Simulation summary

Formula & Method & Remark & Thermodynamic threshold energy at 0 K [eV] \\
\hline
dissociative ionization of gaseous IrCl3(OH) to IrCl3⁺ + OH + 2e⁻ by electron impact & r2SCAN-D4//ωB97X-D3(BJ) & not checked against measurements; a ground state's spin is unsure & 12.02 \\